* Ba₂TiSe₄ (barium titanium selenide) (P2₁/m), (101̄)-oriented surface, outermost layer Ba, subsurface Se, from the bulk band edges: HSE ionization potential 4.75 eV
* Hf2MoO6 (P-1), (012) surface, ending in O over O and Hf2MoO2, from the bulk band edges: r2SCAN+U ionization potential 6.36 eV
* Na₂PtSe₂ (sodium platinum selenide) (Cmc2₁), (010)-oriented surface, outermost layer Se, subsurface Na, from the bulk band edges: r²SCAN ionization potential 4.82 eV
* wurtzite MgTe(112̄0) (P6₃mc), outermost layer MgTe, subsurface MgTe, from the bulk band edges: r2SCAN+rVV10 ionization potential 6.15 eV
* AuNbS₂ (gold niobium sulfide) (P6̄m2), (101̄1)-oriented surface, outermost layer a half layer of S, subsurface Au: r²SCAN work function 5.01 eV
* AlVO₃ (aluminum vanadium oxide) (P1̄), (100)-oriented surface, outermost layer O, subsurface O and AlV: r2SCAN+U moment within spheres of topmost atoms (V) 1.43 μB
* baddeleyite-type TiO₂, O monovacancy, Wyck. 4e, frac. coords [0.44, 0.18, 0.65]: r2SCAN with HSE06 band edges (remark: further charges may be stable) emission width at 300 K (hole capture at charge +1) 0.42 eV
* Yb(H₂PO₂)₃(100) (C2/m), outermost layer H, subsurface 2 H, H and P, from the bulk band edges: r2SCAN+rVV10 ionization potential 6.11 eV